Computed values

[r2SCAN on HSE06 geometries] alpha-aluminium oxide in R-3c, Ni at the Al position, charge -2, spin 1/2, about C1 symmetry, nucleus: O with 3 Al at 1.79 to 1.90 Å and 1 Ni at 2.24 Å, 2.24 Å from the atom with the most spin (remark: in a test radical the isotropic part was over 25% off the all-electron value): isotropic ¹⁷O hyperfine coupling a = -29.3 MHz, axial ¹⁷O hyperfine coupling b (A∥ = a + 2b) = -4.94 MHz